Computed values

| Crystal | Space group | Theory | Result | measured |
|---|---|---|---|---|
| orthorhombic LiTl2MnCl5 | Cmc21, orthorhombic | r2SCAN+U+rVV10 | theoretical Eg^dir 3.48 eV; theoretical Eg (with SOC) 2.89 eV | - |
| mullite-type Bi2Fe4O9 | - | HSE06 | theoretical Eg^dir 3.59 eV; theoretical Eg (with SOC) 3.54 eV | optical gap 2.13 eV (mullite-type, powder, direct transition, calcined above 873 K, diffuse reflectance); Bi2Fe4O9 (Pbam): smallest direct gap 2.8 eV (film, optical) |
| monoclinic SrZnB2O5 | C2, monoclinic | HSE06 | theoretical Eg^dir 6.06 eV; theoretical Eg (with SOC) 5.53 eV | - |
| monoclinic C22H12N2 | P21/c, monoclinic | r2SCAN+rVV10 | theoretical Eg^dir 2.08 eV | - |
| rhombohedral Cs2Ag2MgBr6 | R-3m, rhombohedral | r2SCAN+rVV10 | theoretical Eg^dir 2.48 eV | - |
| tetragonal Zn2SiTe4 | I-42m, tetragonal | HSE06 | theoretical Eg^dir 2.30 eV; theoretical Eg (with SOC) 1.67 eV; theoretical Eg^dir (with SOC) 2.24 eV | - |
| monoclinic PbTaF7 | P21/m, monoclinic | HSE06 | theoretical Eg^dir 6.96 eV; theoretical Eg (with SOC) 6.34 eV; theoretical Eg^dir (with SOC) 6.63 eV | - |
| tetragonal PtAlTaO6 | P42nm, tetragonal | r2SCAN | theoretical Eg^dir 1.72 eV; theoretical Eg (with SOC) 1.54 eV | - |